Simulation summary

vapor-phase conversion of WH$_{3}$Cl$_{3}$ and BH$_{3}$ into WH$_{4}$Cl$_{2}$ and BH$_{2}$Cl by exchange of ligands; collision-limit rate theory on PW6B95-D3(BJ)//ωB97X-D3(BJ) (remark: not checked against measurements; no saddle was found, and the real rate may be far lower; the path was sought to a higher form of the product, so it may be slower); log10 of an upper limit on the rate constant (cm³ molecule⁻¹ s⁻¹) at 100 °C in the high-pressure limit -9.6; log10 of an upper limit on the rate constant (cm³ molecule⁻¹ s⁻¹) at 200 °C in the high-pressure limit -9.4; log10 of an upper limit on the rate constant (cm³ molecule⁻¹ s⁻¹) at 300 °C in the high-pressure limit -9.3; log10 of an upper limit on the rate constant (cm³ molecule⁻¹ s⁻¹) at 400 °C in the high-pressure limit -9.2
Nb4N3 (I4/mmm), Bi on Nb's site, the lowest of the inequivalent sites; RPBE on r2SCAN geometries (remark: not checked against measurements); defect formation energy of dissolved Bi, chemical potentials fixed by bulk Bi and bulk Nb 5.62 eV